Computed values

orthorhombic SrDy2O4 (Pnma, no. 62), temp. 300 K by DFT-r2SCAN → frequency below which heat is carried in 100 nm grains (50%) 81 cm-1, frequency below which heat is carried in 100 nm grains (90%) 160 cm-1
monoclinic MnOF (C2/m, no. 12), temp. 300 K by r²SCAN+U → frequency below which heat is carried in 100 nm grains (50%) 133 cm-1, frequency below which heat is carried in 100 nm grains (90%) 324 cm-1
orthorhombic SrCaMgSbP (Cmc21, no. 36), temp. 600 K by r²SCAN+rVV10 → frequency below which heat is carried in 100 nm grains (50%) 51 cm-1, frequency below which heat is carried in 100 nm grains (90%) 163 cm-1
Sr3LaP3 (P213), at 300 K by r²SCAN+rVV10 → frequency below which heat is carried in 100 nm grains (50%) 44 cm-1, frequency below which heat is carried in 100 nm grains (90%) 122 cm-1